Q: What does LDA give for monoclinic V<sub>2</sub>TaNbO<sub>8</sub> (space group C2/m) (-3% biaxial strain in the (100) plane)?
A: The calculated band-gap energy is 0.00 eV.

Task: estimate the r²SCAN result for trigonal Mg<sub>2</sub>CdZnO<sub>4</sub> (space group P3m1) (P3m1 order with 10% unlike pairs).
Answer: calculated band-gap energy 1.16 eV

Task: estimate the WC result for monoclinic Ti<sub>2</sub>PtNiSi<sub>4</sub> (space group Pm).
Answer: calculated band-gap energy 0.00 eV

Q: What does PBEsol0 give for tetragonal In<sub>2</sub>AlN<sub>3</sub> (space group I-4m2) (on the lattice of Ga2AlN3)?
A: The calculated band-gap energy is 2.95 eV.